TcPbTl<sub>2</sub>Br<sub>8</sub> (No. 10) | r2SCAN+rVV10 shifted to the HSE06 gap | computed absorption onset energy minus bandgap 0.10 eV | lowest photon energy with direct absorption coefficient α<sub>dir</sub> ≥ 10 μm⁻¹ 2.13 eV | α at 589 nm (direct transitions only) 7.3 per μm | ideal solar conversion efficiency of a 0.5 micron thick PV cell without phonon-assisted absorption 24.2 %
MnSc<sub>2</sub>C<sub>2</sub> (No. 12) | DFT (r2SCAN) | E<sub>f</sub> -0.48 eV per atom
Na2Hg(CO3)2 (R-3) | r2SCAN shifted to the HSE06 gap | lowest photon energy with direct absorption coefficient α<sub>dir</sub> ≥ 1 μm⁻¹ 4.17 eV | computed absorption onset energy minus bandgap 0.78 eV | lowest photon energy with direct absorption coefficient α<sub>dir</sub> ≥ 10 μm⁻¹ 4.77 eV | α at 589 nm (direct transitions only) 0.00 per μm | ideal solar conversion efficiency of a 0.5 micron thick PV cell without phonon-assisted absorption 0.0 %
Co3InB (Pm-3m) | DFT (r2SCAN) | unscreened intraband plasma energy 2.44 eV | lowest volume plasmon energy E<sub>p</sub> 15.80 eV | −Re(ε)/Im(ε) at a wavelength of 633 nm 0.13 | opaque-surface solar absorptance α<sub>sol</sub> 45 % | light transmittance τ<sub>v</sub> of a 10 nm layer 31 % | ⟨ε<sub>2</sub>^inter⟩ (800–2500 nm) 36
CrWTi (No. 107) | DFT (r2SCAN) | real permittivity ε′ at 633 nm 2.9 | imaginary part of the dielectric constant at a wavelength of 633 nm 32
Pt<sub>9</sub>Pd<sub>2</sub>Rh (No. 123) | DFT (r2SCAN) | total DOS at the Fermi energy calculated with SOC 1.62 per eV per atom
YSe (No. 194) | DFT (r2SCAN) | light transmittance τ<sub>v</sub> of a 10 nm layer 55 % | hyperbolic bandwidth 0.00 eV | ⟨ε<sub>2</sub>^inter⟩ (800–2500 nm) 36
Ga<sub>2</sub>MgO<sub>4</sub> (No. 160) | DFT (r2SCAN) | shear modulus 89.4 GPa | modulus of elasticity 231 GPa | Poisson ratio (ν) 0.29 | mass per unit volume 5.28 g cm⁻³ | bulk modulus 187 GPa | universal anisotropic index 0.76; vs expt.: Ga2MgO4 (spinel, Fd-3m): density = 5.298 g/cm³ (X-ray density), bulk modulus = 192 GPa (derived from measured elastic constants)